formula & space group & system & theory & remark & computed max. energy gap near E$_{F}$ [eV] & computed E$_{LUMO}$ − E$_{HOMO}$ [eV] & experiment \\
\hline
3C-SiC & F$\bar{4}$3m, No. 216 & vanadium dopant on a silicon site, doped with 6.25% vanadium & GGA-PBEsol & doubtful: the moment doesn't fit the electron count, so bands are partly filled on this k-mesh & 1.496 & 0.000 & undoped SiC (3C, F-43m): band gap 2.2 eV (298 K) \\